4H-SiC (P63mc, #186), erbium replacing silicon, on the 2a site with 4 C neighbours at a mean 1.88 Å; r2SCAN with HSE06 band edges (remark: this method missed its lab check on levels); zero-phonon energy for electron capture at a centre of charge 0 2.22 eV; structural relaxation energy after a defect of charge 0 captures an electron 0.36 eV; average phonon energy ⟨ħω⟩ for electron trapping at a defect of charge 0 67 meV; lower bound on the Huang–Rhys factor S for electron capture in charge state 0 5.4; classical barrier height E_b for radiationless electron capture at defect charge 0 2.40 eV; emission FWHM at room temperature for electron capture in charge state 0 0.40 eV